Computed values

formula  case  theory  remark  C_Q (e²qQ/h) of ¹¹⁵In [MHz]
low-density a-InGaZnO4 (ρ = 5.24 g/cm³)  In atom (bonded to 5 O; to 4 O without the defect; 3.87 Å from the defect) at interstitial H (charge -1; as a hydroxyl; nearest metals Zn at 2.5 Å, In at 2.5 Å, In at 2.6 Å, Zn at 2.6 Å and In at 3.6 Å)  LAK on r²SCAN geometries  such values missed their lab check, which had only other elements; a learned potential made the glass; metals trap two of the electrons, and in HSE06 such forms are almost never as stable as charge +1; includes a lasting rearrangement of the glass  -174